When Sc5Se7 (space group C2/m) is calculated with r2SCAN, the magnetic moment is 0.0 μ_B/atom.
When Cu8Ti15SnO40 (space group P1) is calculated with HSE06 (remark: the magnetic order is undecided), the magnetic moment is 0.0 μ_B/atom.
We ran r2SCAN on Sn7TaW8O32 (space group P1) and found that its magnetic moment is 0.0 μ_B/atom.
We ran r²SCAN+U on ScV2O6 (space group Cm) and found that its magnetic moment is 0.0 μ_B/atom.